We ran transition-state theory on ωB97M-V//r2SCAN+rVV10 on the reaction F* + Hf(MeCp)2Me(OMe) → Me* + Hf(MeCp)2F(OMe) (Hf(MeCp)2Me(OMe) = methoxo(methyl)bis(methylcyclopentadienyl)hafnium) on amorphous HfO2 with 6.7 F per nm² (1.19 nm² cell, gas at 10 Pa) (remark: r2SCAN+rVV10 missed its lab check on sticking probabilities; a lower path may exist; one patch of a glass that a learned potential made; the slab has a lower form; with estimated vibrations) and found that its log10(k/s⁻¹) from the adsorbed state at 250 °C is -2.6.
When bis(ethylcyclopentadienyl)ruthenium adsorbed on a full inhibitor layer of p-toluidine (bound by toluidine → C7H8N* + ½ H2; 4.0 per nm²) on clean copper (111) surface (1.48 nm² cell) is calculated with transition-state theory on optB88-vdW//r2SCAN+rVV10 (remark: not checked against measurements; with estimated vibrations), the log10 of the molecular desorption rate constant in s⁻¹ at 150 °C is 9.8, the log10 of the molecular desorption rate constant in s⁻¹ at 250 °C is 11.5 and the log10 of the molecular desorption rate constant in s⁻¹ at 350 °C is 12.5.
When H2 adsorbed on a full inhibitor layer of butyl(dimethylamino)dimethylsilane (bound by SiMe2(nBu)(NMe2) + H* → SiC6H15* + C2H7N; 2.1 per nm²) on non-crystalline SiO<sub>2</sub> with 4.1 surface OH groups per square nanometer (1.45 nm² cell) is calculated with ωB97M-V//r2SCAN+rVV10 (remark: r2SCAN+rVV10 missed its lab check on layers' densities and losses; one patch of a glass that a learned potential made; the slab has a lower form), the adsorption energy for molecular (undissociated) adsorption, negative if favorable is -0.07 eV.
When the reaction O-H* + Ru(EtCp)(NC4H4) → O-Ru(NC4H4)* + EtCpH (Ru(EtCp)(NC4H4) = (ethylcyclopentadienyl)(pyrrolyl)ruthenium) on amorphous Ta2O5 with 4.7 OH per nm² (1.27 nm² cell, gas at 10 Pa) is calculated with transition-state theory on ωB97M-V//r2SCAN+rVV10 (remark: r2SCAN+rVV10 missed its lab check on sticking probabilities; one patch of a glass that a learned potential made; the slab has a lower form), the base-10 logarithm of the per-site net rate in s⁻¹ at 150 °C, assuming no competing reactions is -20.3, the base-10 logarithm of the per-site net rate in s⁻¹ at 250 °C, assuming no competing reactions is -13.0, the base-10 logarithm of the per-site net rate in s⁻¹ at 350 °C, assuming no competing reactions is -8.2 and the base-10 logarithm of the per-site net rate in s⁻¹ at 450 °C, assuming no competing reactions is -5.9.
When the reaction Ru(EtCp)* + H2 → RuH* + EtCpH on amorphous Al<sub>2</sub>O<sub>3</sub> with 7.2 OH per nm² after the reaction O-H* + Ru(EtCp)(NC4H4) → O-Ru(EtCp)* + pyrrole (1.11 nm² cell) is calculated with r2SCAN+rVV10 (remark: not checked against measurements; from a constrained structure, not a true saddle; one patch of a glass that a learned potential made; the precursor's own reaction is doubtful; the reference surface relaxed to a lower form; the slab has a lower form), the E<sub>TS</sub> − E<sub>IS</sub>, with the adsorbed state as initial state (IS) is 0.89 eV and the TS energy relative to separated reactants is 0.59 eV.
We ran transition-state theory on rev-vdW-DF2//r2SCAN+rVV10 on the reaction C4H9S* → C4H9* + S* at a full inhibitor layer of butanethiol (bound by BuSH → C4H9S* + ½ H2; 5.3 per nm²) on W(110), with half a layer of O in threefold hollows (2×1) (1.70 nm² cell) (remark: r2SCAN+rVV10 missed its lab check on layers' densities and losses; with estimated vibrations) and found that its log10 k<sub>fwd</sub> (k<sub>fwd</sub> in s⁻¹) at 250 °C is 5.0.
We ran transition-state theory on rev-vdW-DF2//r2SCAN+rVV10 on the reaction O-H* + MoO2Cl2 → O-MoO2Cl* + HCl at a full inhibitor layer of acetic acid (bound by AcOH + OH* → C2H3O2* + H2O; 4.1 per nm²), less one molecule per cell, on amorphous MoO3 with 4.1 OH per nm² (a model of molybdenum's native oxide) (1.46 nm² cell, gas at 10 Pa) (remark: not checked against measurements; a structure isn't fully relaxed; from a constrained structure, not a true saddle; one patch of a glass that a learned potential made; the reference layer relaxed to a lower form; with estimated vibrations) and found that its base-10 logarithm of the per-site net rate in s⁻¹ at 250 °C, assuming no competing reactions is 0.2, its base-10 logarithm of the per-site net rate in s⁻¹ at 400 °C, assuming no competing reactions is -0.1 and its base-10 logarithm of the per-site net rate in s⁻¹ at 550 °C, assuming no competing reactions is -0.2.
We ran r2SCAN+rVV10 on the reaction O-H* + Mo(NtBu)2(NMe2)2 → O-Mo(NtBu)2(NMe2)* + HNMe2 (with further changes of bonds; Mo(NtBu)2(NMe2)2 = bis(tert-butylimido)bis(dimethylamido)molybdenum) on TiN(111) with θ(O) = 1 at the next N sites and θ(H) = 1/3 on top of the O (1.62 nm² cell) (remark: other bonds change too) and found that its r(Mo–O) for the bond formed, product structure is 2.07 Å.
We ran transition-state theory on r2SCAN+rVV10 on tricarbonyl(trimethylenemethane)ruthenium adsorbed on a full inhibitor layer of 1-hexene (bound by BuCHCH2 → C6H11* + ½ H2; 4.4 per nm²), less one molecule per cell, on clean ruthenium (0001) surface (1.57 nm² cell, gas at 10 Pa) (remark: not checked against measurements; it binds more strongly between the inhibitors; rates may be too high at low temperature; with estimated vibrations) and found that its log10 θ<sub>mol</sub>,eq (fractional, non-reactive) at 250 °C is -5.0.
We ran transition-state theory on HSE06-D3(BJ)//r2SCAN+rVV10 on the reaction [C9H21NO3Si]H* + HfCl4 → [C9H21NO3Si]HfCl3* + HCl at a full inhibitor layer of (3-aminopropyl)triethoxysilane (bound by APTES → SiC9H22NO3* + H*; 1.7 per nm²), less one molecule per cell, on amorphous Si3N4 with 4.3 NH2 and 4.3 NH per nm² (1.16 nm² cell, gas at 10 Pa) (remark: not checked against measurements; its edge-sharing tetrahedra may be unusually reactive; no saddle was found; one patch of a glass that a learned potential made; the products lie above the transition state; the slab has a lower form; with estimated vibrations) and found that its base-10 logarithm of the per-site net rate in s⁻¹ at 150 °C, assuming no competing reactions is -9.3, its base-10 logarithm of the per-site net rate in s⁻¹ at 250 °C, assuming no competing reactions is -4.4 and its base-10 logarithm of the per-site net rate in s⁻¹ at 350 °C, assuming no competing reactions is -1.0.
When the reaction O-[C3H9Si]* + Hf(NMe2)4 → O-Hf(NMe2)3* + [C3H9Si]NMe2 (Hf(NMe2)4 = tetrakis(dimethylamido)hafnium) at a full inhibitor layer of (dimethylamino)trimethylsilane (bound by SiMe3(NMe2) + H* → SiC3H9* + C2H7N; 2.8 per nm²), less one molecule per cell, on hydroxylated wurtzite ZnO(0001), with 5.6 bridging OH per nm² (1.44 nm² cell, gas at 10 Pa) is calculated with transition-state theory on rev-vdW-DF2//r2SCAN+rVV10 (remark: not checked against measurements; an unconfirmed saddle; the polar slab has an unscreened field; with estimated vibrations), the base-10 logarithm of the per-site net rate in s⁻¹ at 150 °C, assuming no competing reactions is -9.9, the base-10 logarithm of the per-site net rate in s⁻¹ at 250 °C, assuming no competing reactions is -9.4 and the base-10 logarithm of the per-site net rate in s⁻¹ at 350 °C, assuming no competing reactions is -9.1.